When Al+P co-substituted HfO2 with the tetragonal P42/nmc structure (cation-site fractions: 6.25% Al, 6.25% P) (cell and ions relaxed to zero stress, single Hf28Al2P2O64 SQS cell) is calculated with LDA (remark: the same calculation in r2SCAN+rVV10 missed its lab check; the tetragonal cell is distorted, and is tetragonal only on average), the mean static dielectric constant at fixed strain is 28.5, the smallest principal component of the clamped static dielectric tensor is 19.0, the intermediate principal static dielectric constant at constant strain is 29.2 and the maximum principal static dielectric constant, strain-clamped is 37.1.
We ran CCSD(T)//ωB97X-D3(BJ) on the gas-phase ion-pair formation e⁻ + MoHF → MoF⁺ + H⁻ + e⁻ (remark: not checked against measurements) and found that its thermochemical threshold Eth(0 K) is 9.85 eV.
When the aqueous cleavage of the Zn-O bond of Zn(OH)(H2O)2-OZn(OH)(H2O)2 (a cluster model of an oxide of In, Ga, Zn or Sn, such as IGZO or ITO) by H2PO4⁻ (3 further explicit waters, etchant at 1 mol/L, a path on which the metal first binds the new group) is calculated with ωB97M-V/SMD//B3LYP-D4 (remark: this method missed its lab check; the metal has fewer neighbors than in many solids, so may react far more easily than its film; the metal may hold too few waters; ωB97M-V's barriers on metals are below measured ones; forms with a further bridge, which can be much lower, were left out), the gas-phase electronic contribution to the activation free energy at 25 °C is 19.5 kJ mol⁻¹, the solvation contribution to the Gibbs free energy of activation (implicit solvent, 25 °C) is 8.3 kJ mol⁻¹, the ZPE contribution to ΔG‡ at 25 °C is -1.8 kJ mol⁻¹, the thermal enthalpy correction to ΔG‡ (excluding ZPE) at 25 °C is -3.3 kJ mol⁻¹ and the −TΔS contribution to ΔG‡ at 25 °C is 5.9 kJ mol⁻¹.
When a Ga atom (bonded to 4 O; 3.58 Å from the defect) at interstitial H (charge -1; as H on metal; nearest metals In at 1.9 Å, In at 2.1 Å, In at 3.0 Å, Zn at 3.3 Å and Ga at 3.6 Å) in a-InGaZnO (In:Ga:Zn = 4:2:3) is calculated with r2SCAN (remark: such values missed their lab check; a learned potential made the glass; usually not the lowest form at this charge), the quadrupole interaction constant C_Q of the ⁷¹Ga nucleus is 22.5 MHz and the ηQ is 0.44.
When zirconium trialuminide(103) surface in #139 (outer planes as cut: Al/Zr/Al/Al at depths of 0.0/0.5/0.8/1.2 Å, axes: 4.0 × 4.0 × 17.3 Å) is calculated with r²SCAN+rVV10//rev-vdW-DF2 (remark: not checked against measurements), the surface energy σ (at mid-range chemical potentials) is 2.18 J/m².
We ran r²SCAN + Boltzmann transport on Nb2AlC MAX phase in P63/mmc (remark: this method missed its lab check) and found that its electrical resistivity due to phonon scattering at 673 K, current along a is 31.1 micro-ohm cm, its ρc(673 K), phonon-limited is 153 micro-ohm cm and its ρph,avg at 673 K (average over directions) is 42.3 micro-ohm cm.
We ran r²SCAN+rVV10 on RuCpEt(CO)2 adsorbed on bare Mo(110) (coverage 0.89 per nm², intact) and found that its surface preparation energy (distortion to the adsorption geometry) is 0.75 eV, its adsorbate deformation energy is 4.56 eV, its E_int between the deformed adsorbate and surface is -9.61 eV and its nonlocal dispersion contribution to the adsorption energy is -1.07 eV.
When 3-hexyne adsorbed on Si(100)-(2×1), with one OH and one H on each dimer, and every OH on the same side of the row (coverage 0.85 per nm², reacted: 2 of its C on 1 Si, inserted into a surface bond, and in the surface 1 Si-Si bond opened) is calculated with HSE06-D3//r²SCAN+rVV10 (remark: not checked against measurements; other products may be lower), the adsorption energy of the reacted state relative to the gas-phase molecule (negative if exothermic) is -1.94 eV.
We ran r²SCAN + T-matrix on interstitial H in bromellite (beryllium monoxide) (q = +1) (remark: not checked against measurements; the defect's scattering is probably a little low; a weak resonance can come from the cell's size; rough, as an atom is too loosely held to be harmonic) and found that its ν_res for phonon scattering is 4.1 THz.
We ran HSE06 (partly with r²SCAN force constants) + T-matrix and Boltzmann transport on Ti on C's site in 3C-SiC in F-43m (charge +2, Ti relaxed off the site, like an interstitial beside a vacancy, no free-carrier scattering, 1e20 defects/cm³) (remark: the same calculation in r2SCAN missed its lab check on dopants that give free carriers; may not be converged in the phonon mesh; from a small supercell, whose images affect the defect strongly) and found that its lattice thermal conductivity κL at 300 K in the mass-only approximation for defect scattering is 316 W/m-K.
We ran r2SCAN on Sn replacing Al in α-aluminium oxide (q = -1) (remark: such values missed their lab check) and found that its O 1s ΔBE (initial state, defective minus perfect crystal, 3-atom average at 2.2 Å from the defect center) is -1.12 eV, its O 1s ΔBE (initial state, defective minus perfect crystal, 3-atom average at 2.4 Å from the defect center) is -0.75 eV, its O 1s ΔBE (initial state, defective minus perfect crystal, 3-atom average at 3.0 Å from the defect center) is -0.19 eV and its O 1s ΔBE (initial state, defective minus perfect crystal, 2-atom average at 4.2 Å from the defect center) is -0.72 eV.
We ran r2SCAN on an In atom (neighbours O at 2.14, 2.16, 2.17 and 2.27 Å; H at 1.79 Å; nearest metal Ga at 2.98 Å; 1.79 Å from the defect) at an O vacancy holding two H (charge +2; as one H on metal and a hydroxyl; the missing O was bonded to 2 In and 1 Zn; nearest metals In at 1.9 Å, Zn at 2.3 Å, In at 2.6 Å, Ga at 2.9 Å and Ga at 3.3 Å) in a-InGaZnO (In:Ga:Zn = 3:2:1) (remark: such values missed their lab check, which had only other elements; a learned potential made the glass) and found that its ¹¹⁵In C_Q is -221 MHz and its ηQ is 0.79.